Simulation summary

the gas-phase dissociative ionization e⁻ + SiH3(NHMe) → SiH3⁺ + NHMe + 2 e⁻
functional: ωB97M-V//ωB97X-D3(BJ)
remark: not checked against measurements
thermochemical threshold at 0 K: 12.08 eV

CoSi2 (#225), randomly distributed substitutional Ge on Si sites, 12.1 per 100 lattice sites, or 18% of the Si sites, atoms at rest, averaged over directions
functional: PBEsol + Kubo-Greenwood
remark: not checked against measurements; the extrapolation to zero broadening is over 20% unsure; may be somewhat high, as the method gives the perfect crystal a resistivity too
residual electrical resistivity: 2.5 uOhm cm
specific residual resistivity of the defects ρ0/c: 0.21 μΩ cm per % of sites

gas-phase reaction AlH(CH3)Cl → Al(CH3)Cl + H
functional: a collision-limit estimate on ωB97M(2)//PBE0-D3(BJ) with Lindemann falloff
remark: not checked against measurements
log10 of the upper-bound rate coefficient in s⁻¹ (300 °C, 100 Pa N2 buffer gas): -15.9

substitutional nitrogen impurity (N_O) in amorphous In-Ga-Zn-O of composition In:Ga:Zn = 3:1:2, mean over sites
functional: HSE
remark: a learned potential made the glass; not checked against measurements, and a related check on crystals missed; a single hole may be bound too weakly
effective electron correlation energy (U): -0.08 eV

reaction C2H4* → 2 CH2* on Si-terminated MnP-type RhSi(011) (axes b < a < c)
functional: harmonic transition-state theory on r2SCAN+rVV10//rev-vdW-DF2
remark: the same calculation in rev-vdW-DF2 missed its lab check on barriers
log10 of the rate constant of the forward reaction in s⁻¹ at 200 °C: -5.4
log10 of the rate constant of the forward reaction in s⁻¹ at 300 °C: -2.1
log10 of the rate constant of the forward reaction in s⁻¹ at 400 °C: 0.2
log10(k_rev/s⁻¹) at 300 °C, per site at unit coverages: 1.3
log10 of the reactive sticking coefficient at 300 °C: -9.2

a-InGaZnO (In:Ga:Zn = 1:1:2), Zn atom (bonded to 4 O at 1.94 to 2.08 Å), defect-free, quenched sample 2
functional: LAK on r2SCAN geometries
remark: such values missed their lab check; a learned potential made the glass
⁶⁷Zn NMR quadrupolar coupling parameter C_Q: 24.5 MHz

Br-transfer step from adsorbed MoOBr3 to the Mo(111) surface, MoOBr3* → MoOBr2* + Br*
functional: rev-vdW-DF2
remark: this method missed its lab check
activation energy from the adsorbed reactant: 0.03 eV

V-doped 2H-WS2 (P63/mmc, 12.5% of W sites substituted, 2.3×10²¹ cm⁻³), bulk layered crystal, periodic array of neutral dopants, at the undoped r2SCAN+rVV10 lattice
functional: r2SCAN+rVV10
remark: not checked against measurements
mean linear strain ε_lin if the fixed-cell constraint were released: -0.366 %
Δc/c upon cell relaxation: -1.456 %
fractional change in lattice spacing normal to c if the supercell were relaxed: 0.179 %
linear lattice strain per unit dopant concentration: -1.59 Å^3
theoretical bandgap shift caused solely by the dopants' lattice strain: -0.078 eV

neutral Se atom interacting with a neutral Tl atom in vacuum, lowest electronic state found, head-on collision, by centre-of-mass energy
functional: scalar-relativistic ωB97M-V
remark: not checked against measurements
distance of closest approach at 300 eV: 0.947 Å
distance of closest approach at 1000 eV: 0.702 Å
distance of closest approach at 3000 eV: 0.514 Å

wurtzite-type Al0.83Sc0.17N with lutetium substituted on 8.33% of the cation sites, stress-free, one quasi-random Al36Sc8Lu4N48 cell, single domain
functional: GGA-PBEsol
remark: the same calculation in r2SCAN+rVV10 missed its lab check
piezoelectric tensor component d33: 17.5 pm/V
piezoelectric tensor component d31: -6.6 pm/V
piezoelectric tensor component d15: -3.0 pm/V
thin-film piezoelectric coefficient d33,f along c, substrate-clamped: 10.08 pm/V

pristine Ru(0001), ordered monolayer of the phosphonic acid C10H6F17O3P (R-PO(OH)2 → RPO3* + H2, R = 1H,1H,2H,2H-perfluorodecyl)
functional: r2SCAN+rVV10 on rev-vdW-DF2 geometries
remark: this kind of calculation missed its lab check
surface density that minimises the energy per adsorbed molecule (2.27, 2.65 and 3.17 compared): 3.17 molecules/nm²

one B atom on free-standing monolayer h-BN with a divacancy, at the transition state for passing through
functional: HSE06-D3(BJ) on r2SCAN+rVV10 geometries
remark: changing places with one of the sheet's atoms may be far easier
net magnetic moment: 1 Bohr magnetons
theoretical Eg at Γ (70-atom periodic sheet): 1.75 eV

amorphous In-Ga-Zn oxide (In:Ga:Zn = 5:1:3), O atom (bonded to 3 In and 1 Zn; 3.39 Å from the defect) at an O vacancy (charge 0; the missing O was bonded to 3 In and 1 Zn; nearest metals In at 1.7 Å, In at 1.8 Å, In at 2.7 Å, Zn at 2.7 Å and In at 3.6 Å)
functional: HSE06 on r2SCAN geometries
remark: such values missed their lab check; a learned potential made the glass; the sign means little, as η is near 1
¹⁷O quadrupolar coupling constant C_Q: 2.29 MHz

reduced-density amorphous InGaZnO4 (ρ = 4.75 g cm⁻³), Zn atom (bonded to 4 O; 3.83 Å from the defect) at an O vacancy holding one H (charge +1; as H on metal; the missing O was bonded to 2 In and 1 Ga; nearest metals Ga at 1.7 Å, In at 2.0 Å, In at 2.4 Å, Ga at 3.3 Å and Zn at 3.8 Å)
functional: r²SCAN
remark: not checked against measurements; a learned potential made the glass; without the cell's charged background, about 0.2 eV higher per unit of positive charge; with the core hole its sign may differ
initial-state Zn 1s binding energy relative to the average for zinc in the defect-free film: 0.62 eV
Zn 1s BE shift (initial state only, same atom, defective minus pristine): 0.21 eV

amorphous oxide of In and Zn in the atomic ratio 2:1, Zn atom (neighbours O at 2.05, 2.11, 2.13, 2.13 and 2.15 Å; nearest metal In at 2.92 Å; 2.95 Å from the defect) at interstitial H (charge +1; as a hydroxyl; nearest metals Zn at 2.7 Å, In at 2.7 Å, In at 2.9 Å, Zn at 3.0 Å and In at 3.2 Å)
functional: r2SCAN ΔSCF
remark: not checked against measurements; a learned potential made the glass; without the cell's charged background, about 0.2 eV higher per unit of positive charge
Zn 2p XPS binding energy shift vs. the mean over Zn atoms in the defect-free film: 0.17 eV

polar orthorhombic (Pca21) Hf0.5Zr0.5O2 with Nb on 12.5% of the cation sites and N on 6.25% of the anion sites, stress-free, one quasi-random Hf14Zr14Nb4O60N4 cell, single domain, axis 1 the long one and 3 along the polarization as counted from fluorite
functional: HSE
remark: not checked against measurements
piezoelectric stress constant e33: -1.31 C m⁻²
piezoelectric stress constant e31: -2.53 C m⁻²
piezoelectric stress constant e32: -1.86 C m⁻²
piezoelectric stress constant e15: -0.46 C m⁻²
piezoelectric stress constant e24: 0.70 C m⁻²

bare TiN(100), N atom (bonded to 2 C and Ta, and to Ti of the surface; one of 3 alike) of intact adsorbed Ta(NMe2)5, coverage 0.86 per nm²
functional: r2SCAN on r2SCAN+rVV10 geometries
ground-state Bader charge of N: -1.27 e
QTAIM charge of N in the presence of the core hole, including the hole's charge: -1.21 e
change in adsorbate Bader electron population from the ground state to the core-hole state (overestimates electron transfer): 0.67
difference between the highest and lowest initial-state N 1s shifts of like atoms: 0.10 eV

amorphous oxide of Ga and Zn in the atomic ratio 2:1, O atom (bonded to 3 Ga and 1 Zn; 3.51 Å from the defect) at an O vacancy (charge +2; the missing O was bonded to 2 Ga and 2 Zn; nearest metals Ga at 1.8 Å, Zn at 2.3 Å, Zn at 2.6 Å, Ga at 2.6 Å and Zn at 3.0 Å)
functional: LAK on r2SCAN geometries
remark: such values missed their lab check; a learned potential made the glass; includes a lasting rearrangement of the glass; the sign means little, as η is near 1
¹⁷O quadrupolar coupling constant C_Q: 2.46 MHz

initially clean amorphous Al2O3 with 0.9 O atoms per nm² each replaced by 2 F, 1.11 nm² cell
functional: rev-vdW-DF2//r2SCAN+rVV10
remark: a rebuilt layer, which a real surface needn't reach; one patch of a glass that a learned potential made; the slab may be too thin
ΔV_vac relative to the unmodified surface, referenced to the bulk-like potential in the slab interior: -0.07 eV

O vacancy near the interface of an amorphous HfO2 layer on a MoS2 monolayer, 5.2 Å into the amorphous HfO2 from interface 1, at a site bonded to 4 Hf
functional: HSE06+D3(BJ)
remark: one site in one model; one charge is only metastable; a nearby site is lower; a lower state of another sort isn't counted; not converged with the cell's size; a lower structure may be missing; this method missed its lab check; includes rebonding
vertical level above valence band of monolayer MoS2 (charge +1 to +2): 1.19 eV
relaxation energy after the vertical transition from charge +1 to +2: 1.93 eV
ΔQ between the relaxed geometries of charge states +2 and +1: 25.2 amu^½ Å

cyclic C(CHC)CCCHCH adsorbed on the Ir(111) surface
functional: rev-vdW-DF2
minimum adsorbate–surface C–Ir distance: 1.98 Å
length of the longest C-C bond within the adsorbed species: 1.47 Å

neutral Zr atom interacting with a neutral Nb atom in vacuum, lowest electronic state found, classical scattering by the repulsive part of the potential, by centre-of-mass energy
functional: scalar-relativistic MP2
remark: not checked against measurements; far from CCSD(T), as second order isn't enough
momentum-transport cross section for collisions at 100 eV: 4.57 Å²
momentum-transport cross section for collisions at 300 eV: 3.03 Å²
momentum-transport cross section for collisions at 1000 eV: 1.70 Å²

surface dissociation step HN(CH3)2* + * → N(CH3)2* + H* on Al/Rh-terminated RhAl(110)
functional: optB88-vdW//rev-vdW-DF2
remark: the same calculation in rev-vdW-DF2 missed its lab check
activation energy from the adsorbed reactant: 1.01 eV
ETS relative to the gas-phase reactant: -0.16 eV

methylated a-SiO2 representing SiOCH, with surface densities of 2.8 nm⁻² for Si-CH3 and 1.4 nm⁻² for OH, reaction O-H* + Ru(chd)(CO)3 → O-Ru(CO)3(chd·H)* (Ru(chd)(CO)3 = tricarbonyl(1,3-cyclohexadiene)ruthenium) at a full inhibitor layer of butylphosphonic acid (bound by BuPO3H2 + OH* → PC4H10O3* + H2O; 0.7 per nm²), 1.45 nm² cell
functional: HSE06-D3(BJ)//r2SCAN+rVV10
remark: not checked against measurements; one patch of a glass that a learned potential made; the slab may have a lower form
reaction energy from the separated reactants to the adsorbed products: 1.78 eV